{"compound": "zirconium sulfide ZrS₂", "space_group": "P2₁/m", "method": "r²SCAN", "atomic volume [Å³/atom]": 20.5}
{"compound": "intermetallic NiSn", "space_group": "P6/mmm", "method": "HSE06", "average DOS within approximately ±0.2 eV of the Fermi level [states/eV per atom]": 0.469}
{"compound": "zirconium nickel boride ZrNi₅B₂", "space_group": "Immm", "system": "(100) facet, d_slab = 8.4 Å", "method": "r2SCAN+rVV10", "remark": "doubtful: it includes the strain energy of another functional's geometry", "surface energy γ [J m⁻²]": 2.95}
{"compound": "Cu2InAlSe4", "space_group": "I-42m", "system": "(100) surface, 14.2 Å film", "method": "HSE12", "ionization potential (IP) [eV]": 5.33}
{"compound": "ordered Sn₀.₂₅Ge₀.₁₈₇₅Si₀.₅₆₂₅", "space_group": "Pm", "system": "indium replacing tin (In(Sn)) (next to 2 Si and 2 Sn), 1 out of 8", "method": "vdW-DF2", "remark": "doubtful: it includes the strain energy of another functional's geometry", "substitution energy [eV]": 0.28}
{"compound": "ordered Sr₀.₅Ca₀.₅O", "space_group": "I4₁/amd", "method": "MACE-MPA-0 (machine-learned potential)", "bulk modulus K [GPa]": 93}
{"compound": "cubic NpPd₃", "system": "neutral palladium interstitial (Pdᵢ), simulation box of 32 atoms", "method": "r²SCAN", "average DOS within approximately ±0.4 eV of the Fermi level [states/eV per atom]": 0.852, "total magnetic moment per cell [Bohr magnetons]": 0.000, "highest spin moment of any atom [Bohr magnetons]": 3.698}
{"compound": "barium scandium iron oxide Ba₃ScFe₂O₉", "space_group": "P3̄m1", "system": "neutral iron monovacancy (V(Fe)), simulation box of 30 atoms", "method": "r²SCAN", "mean outward relaxation of the nearest neighbours around the defect [Å]": 0.269, "maximum host-atom displacement [Å]": 0.295}